{"formula": "rutile TiO2", "sg": "P42/mnm", "case": "Tc on Ti's site, charge -1, spin 1, about D2h symmetry, nucleus: Ti with 6 O at 1.93 to 1.99 Å, 3.58 Å from the atom with the most spin, mean of 4 alike", "xc": "DD-PBE0 on HSE06 geometries", "remark": "hardly checked against measurements for such a metal; the orbital term is left out, and may be large", "⁴⁷Ti anisotropic hyperfine coupling b (A∥ = a + 2b) [MHz]": -0.29}
{"formula": "fluorinated (111)-oriented bixbyite Y2O3 surface with 3.1 μ-F per nm²", "case": "surface Y atom (bonded to 5 O, and to F of the adsorbate; 1.5 Å below the adsorbate-free surface's top heavy atom) beside reacted hexafluoroacetylacetone (enol) (split into C5HF6O2 (on Y) and H (on O)), at a coverage of 0.52/nm²", "xc": "r2SCAN+rVV10", "remark": "other products may be lower", "Y-O bond length (min) [Å]": 2.23, "length of the longest yttrium–oxygen bond [Å]": 2.29, "surface–adsorbate Y–F bond length [Å]": 2.61}
{"formula": "trinickel silicide (Ni3Si)", "sg": "Pm-3m", "case": "Fe diffusion by exchange with a vacancy, occupying the Ni lattice site, associated with a missing Ni atom", "xc": "RPBE on r2SCAN geometries", "remark": "not checked against measurements", "solute–vacancy binding energy (positive = attractive) [eV]": 0.01}
{"formula": "gaseous B(OiPr)2", "case": "name: diisopropoxoboron", "xc": "G0W0@ωB97X-D3(BJ)//ωB97X-D3(BJ)", "remark": "not checked against measurements", "electron binding energy of occupied level 19, numbered downward from the highest with degenerate levels taken together [eV]": 19.5, "electron binding energy of occupied level 20, numbered downward from the highest with degenerate levels taken together [eV]": 20.3, "electron binding energy of occupied level 21, numbered downward from the highest with degenerate levels taken together [eV]": 22.7, "electron binding energy of occupied level 22, numbered downward from the highest with degenerate levels taken together [eV]": 25.0, "electron binding energy of occupied level 23, numbered downward from the highest with degenerate levels taken together [eV]": 31.2, "electron binding energy of occupied level 24, numbered downward from the highest with degenerate levels taken together [eV]": 31.9}
{"formula": "cubic ZnS (F-43m) with I on 3.12% of the S sites (8.0×10²⁰ cm⁻³)", "case": "periodic array of neutral dopants, at the undoped r2SCAN lattice, no spin-orbit coupling", "xc": "HSE06 on r2SCAN geometries", "remark": "not checked against measurements; the sampled k-points may miss some valleys", "Fermi energy measured from the bottom of the conduction band [eV]": 1.029}
{"formula": "amorphous In-Ga-Zn-O (In:Ga:Zn = 1:3:6)", "case": "O atom (bonded to 4 Zn; to 3 Zn without the defect; 2.59 Å from the defect) at interstitial H (charge -1; as H on metal; nearest metals Zn at 1.7 Å, Zn at 1.9 Å, Zn at 2.0 Å, Zn at 3.1 Å and Zn at 3.4 Å)", "xc": "LAK on r2SCAN geometries", "remark": "such values missed their lab check; a learned potential made the glass; usually not the lowest form at this charge; includes a lasting rearrangement of the glass; the sign means little, as η is near 1", "C_Q (e²qQ/h) of ¹⁷O [MHz]": -2.85}
{"formula": "polar Pca2₁ ZrO2 with cation-site fractions of 3.12% Si and 3.12% Ce", "case": "zero external stress, one Zr30SiCeO64 SQS supercell, one domain, index 1 for the long axis and 3 for the polar axis, pointing along P relative to fluorite", "xc": "HSE06", "remark": "not checked against measurements", "e33 [C/m²]": -1.62, "e31 [C/m²]": -2.21, "e32 [C/m²]": -1.88, "e15 [C/m²]": -0.44, "e24 [C/m²]": 0.84}
{"formula": "Bi on Ni's site in amorphous Ni50Zr50", "case": "mean over sites", "xc": "r²SCAN", "remark": "not checked against measurements; a learned potential made the glass; only 1 site gave a value; sites were chosen for an easy hop of the host's atom", "solute–vacancy binding energy for an adjacent Ni vacancy (positive = attraction) [eV]": 0.31, "hopping barrier to a neighbouring vacant Ni site [eV]": 0.37}
{"formula": "wurtzite AlN", "sg": "P63mc", "case": "Hf on Al's site next to a vacancy of Al, charge +1, spin 3/2, about Cs symmetry, nucleus: N with 2 Al at 1.84 Å and 1 Hf at 1.96 Å, 3.27 Å from the atom with the most spin", "xc": "HSE06", "remark": "the ground state is unsure", "isotropic hyperfine parameter A_iso of ¹⁴N [MHz]": 5.77, "axial part b of the ¹⁴N hyperfine interaction (A∥ = a_iso + 2b) [MHz]": 2.33, "¹⁴N NQCC [MHz]": -1.57, "η_EFG": 0.86, "Voronoi spin population of the atom [electrons]": 0.150, "Ns↑ − Ns↓ in the atom's PAW sphere [electrons]": 0.008}
{"formula": "indium arsenide (InAs)", "sg": "F-43m", "case": "relaxed [100] tensile loading at a fixed hydrostatic pressure of 8 GPa, with the pressurized crystal as the stress and strain reference", "xc": "r²SCAN", "remark": "past the first instability in r2SCAN", "transverse strain ε⊥ orthogonal to [010] and the load under an applied tensile strain of 32.5% [%]": -11.2}
{"formula": "a single Cl adatom on bare CoSi2(111), ending in a Si-Co-Si trilayer", "xc": "r2SCAN+rVV10", "remark": "this method missed its lab check on barriers", "hopping barrier along the easiest diffusion direction [eV]": 0.299}
{"formula": "amorphous indium zinc oxide with an atomic In:Zn ratio of 2:1", "case": "In atom (bonded to 5 O; 3.50 Å from the defect) at an O vacancy holding two H (charge 0; as two H on metals; the missing O was bonded to 4 In; nearest metals In at 2.1 Å, In at 2.3 Å, In at 2.4 Å, In at 2.8 Å and Zn at 3.7 Å)", "xc": "HSE06 on r2SCAN geometries", "remark": "such values missed their lab check, which had only other elements; a learned potential made the glass", "¹¹⁵In C_Q [MHz]": 149}
{"formula": "4H-polytype SiC(0001) carrying one H on every surface Si atom", "case": "reaction Si-H* + InMe3 → Si-InMe2* + CH4 (ligand exchange on a hydrogen-ended surface), 0.98 nm² supercell", "xc": "HSE06-D3(BJ)//r2SCAN+rVV10 with a ωB97M-V cluster correction", "remark": "not checked against measurements; on the hexagonally stacked one of this polytype's two terraces", "E(pre-reaction complex) − E(surface) − E(gas-phase reactant) [eV]": -0.56, "energy of the separated products relative to the separated reactants [eV]": -1.01, "ΔE_rxn from separated reactants to products still adsorbed on the surface [eV]": -1.18, "E_des of the gas-phase product [eV]": 0.17}
{"formula": "reaction HfH(cyclo[CCHCHCHCH])(NH)Cl* → Hf(cyclo[CCHCHCHCH])(NH)Cl* + H* on Hf/N-terminated HfN(100)", "xc": "harmonic transition-state theory on RPBE//rev-vdW-DF2", "log₁₀ of the forward rate constant kf (s⁻¹) at 200 °C": 8.3, "log₁₀ of the forward rate constant kf (s⁻¹) at 300 °C": 9.0, "log₁₀ of the forward rate constant kf (s⁻¹) at 400 °C": 9.6, "log10 of the reverse rate coefficient in s⁻¹ per surface site at 300 °C, for unit coverages of the reacting species": 9.1}
{"formula": "(-111) surface of monoclinic HfO2, hydroxylated with 2.3 terminal and 2.3 bridging OH per nm²", "case": "reaction O-H* + BCl3 → O-BCl2* + HCl (first ligand exchange), 1.31 nm² supercell", "xc": "HSE06-D3(BJ)//r2SCAN+rVV10", "remark": "r2SCAN+rVV10 missed its lab check on barriers; a higher saddle may lie on the way; other bonds change too; the path ends above the lowest product, and the step's own rise may be far lower; the saddle may be that of another motion", "effective activation barrier E_eff (maximum height of any state above any preceding state, desorption included) [eV]": 1.26}
{"formula": "Mo(NH3)(PF3)4* dissociation to Mo(NH3)(PF3)3* + PF3* on β-Mo2N(001) (Mo/N termination)", "xc": "harmonic transition-state theory on optB88-vdW//rev-vdW-DF2", "remark": "the same calculation in rev-vdW-DF2 missed its lab check on barriers; only an estimate, as no saddle converged", "log₁₀ of the forward rate constant kf (s⁻¹) at 200 °C": 9.3, "log₁₀ of the forward rate constant kf (s⁻¹) at 300 °C": 9.8, "log₁₀ of the forward rate constant kf (s⁻¹) at 400 °C": 10.1, "log10 of the reverse rate coefficient in s⁻¹ per surface site at 300 °C, for unit coverages of the reacting species": -1.8}